With TASK, we obtain for Ba4OF6 in P42/nmc a theoretical band gap of 6.4 eV.
Calculations on magnesium carbodiimide in R-3m (start: r²SCAN) with GW (G0W0@r²SCAN) yield a theoretical band gap of 6.8 eV.